DFT results

GaVO4 [I-4] | r2SCAN meta-GGA | E_onset (α = 10 μm⁻¹): 4.019 eV | spectral reflectance at 589 nm: 9.051 % | n(589 nm): 1.861 | extinction coefficient κ (λ = 589 nm): 0.000 | n(193 nm): 1.434 | extinction coefficient κ (λ = 193 nm): 1.357
Lu3InC [Pm-3m] | r2SCAN meta-GGA | mass per unit volume: 9.995 g/cm³ | mean NN distance: 2.581 angstrom | lattice parameter along the a axis: 4.766 angstrom | In–neighbour distance averaged over the 12 closest atoms: 3.370 angstrom
Sr2InSi [Amm2] | revTPSS | enthalpy of formation: -0.46 eV per atom
Sc3Ru2Co [Cmmm] | AM05 (remark: doubtful: it includes the strain energy of another functional's geometry) | enthalpy of formation: -0.41 eV per atom